Within PBEsol + non-self-consistent spin-orbit coupling on rescaled r²SCAN geometries, a free-standing 0.48 nm thick (100) film of W [Im-3m] (3 atomic layers, 300 K, current along [011]) (remark: not checked against measurements; functionals differ widely on its moments; run without spin, though it may be magnetic) is found to have a ballistic conductance per width (Fermi level shifted by -0.2 eV) of 8.04 G₀/nm, a ballistic conductance per width (Fermi level shifted by -0.1 eV) of 8.25 G₀/nm, a ballistic conductance per width (Fermi level shifted by +0.1 eV) of 9.35 G₀/nm and a ballistic conductance per width (Fermi level shifted by +0.2 eV) of 9.36 G₀/nm. A freestanding (111) thin film (t = 2.37 nm) of Ag [Fm-3m] (10 atomic layers thick, [10-1] transport direction, T = 300 K) was studied in PBEsol + non-self-consistent spin-orbit coupling on rescaled r²SCAN geometries (remark: not checked against measurements), where its ballistic conductance per width (Fermi level shifted by -0.2 eV) equals 27.1 G₀/nm, its ballistic conductance per width (Fermi level shifted by -0.1 eV) equals 27.4 G₀/nm, its ballistic conductance per width (Fermi level shifted by +0.1 eV) equals 28.0 G₀/nm and its ballistic conductance per width (Fermi level shifted by +0.2 eV) equals 28.4 G₀/nm. Within PBEsol + non-self-consistent spin-orbit coupling on rescaled r²SCAN geometries, a freestanding (10-10) thin film (t = 1.12 nm) of MoP (molybdenum phosphide) [P-6m2] (asymmetric slab of 8 atomic layers, ordered F adlayer of 9.7 atoms/nm² on the P-terminated top surface, T = 300 K, transport along [0001]) (remark: not checked against measurements) is found to have a ballistic conductance per width of 7.58 G₀/nm, a ballistic conductance per cross-sectional area of 0.527 ×10¹⁵ S/m², a ratio to the bulk's ballistic conductance per area of 0.696, a ratio to the bulk's conductivity (at the same constant relaxation time) of 0.409 and a ratio to the clean film's ballistic conductance (along the same crystal direction) of 0.884. A freestanding (100) thin film (t = 1.17 nm) of NbP (niobium phosphide) [I4_1md] (7 atomic layers thick, [001] transport direction, T = 300 K) was studied in PBEsol + non-self-consistent spin-orbit coupling on rescaled r²SCAN geometries (remark: not checked against measurements; functionals differ widely on its moments; very sensitive to the Fermi level), where its ballistic conductance per width equals 1.44 G₀/nm, its ballistic conductance per cross-sectional area equals 0.0958 ×10¹⁵ S/m², its ratio to the bulk's ballistic conductance per area equals 3.84 and its ratio to the bulk's conductivity (at the same constant relaxation time) equals 1.86.